DFT results

## Ti2Ni2GaP (space group #160)
PET-OMat-S+D3(BJ) (machine-learned potential) results
energy of formation: -0.72 eV/atom

## LiLaGeP2 (space group #47)
DFT-PBE results
energy of formation: -0.75 eV/atom

## HfNb2C2Si (space group #156)
MACE-MPA-0 (machine-learned potential) results
energy of formation: -0.60 eV/atom

## CuMnSb (space group #119)
DFT-r2SCAN results
energy of formation: -0.14 eV/atom

## Hf4SSe6Te (space group #156)
PBE+D3(BJ) results
energy of formation: -1.31 eV/atom

## In6AsSb5 (space group #8)
PET-MAD-S 1.6 (machine-learned potential) results
energy of formation: -0.25 eV/atom

## AlTaO2Se2 (space group #65)
TPSS results
remark: doubtful: it includes the strain energy of another functional's geometry
energy of formation: -1.50 eV/atom

## Ba2SnTiO6 (space group P4mm), started as Pm
rSCAN results
energy of formation: -2.99 eV/atom

## Si2CO6 (space group C2)
DFT-PBEsol results
energy of formation: -2.23 eV/atom

## PtCuGe2 (space group #58)
DFT-PBE results
remark: doubtful: it includes the strain energy of another functional's geometry
energy of formation: -0.16 eV/atom

## HfTi2N3 (space group #139)
DFT (LDA) results
remark: doubtful: it includes the strain energy of another functional's geometry
energy of formation: -2.38 eV/atom

## YCuS2O8 (space group #38)
MACE-MPA-0 (machine-learned potential) results
remark: doubtful: it relaxed to a cell whose proportions differ from the given one's by over 8%
energy of formation: -1.87 eV/atom

## Ge2Sb2S2Te3 (space group #8)
DFT-PBE results
energy of formation: -0.08 eV/atom

## Zr6NiTe2 (space group P-62m)
DFT (LDA) results
energy of formation: -0.66 eV/atom

## lanthanum aluminate (LaAlO3) (space group #146)
DFT-PBE results
remark: doubtful: it includes the strain energy of another functional's geometry
energy of formation: -3.00 eV/atom
observed: La2Al2O6 (R-3c): formation enthalpy = -3588 kJ/mol (298 K)

## InGaN2 (space group P-4m2)
DFT-PBEsol results
energy of formation: -0.24 eV/atom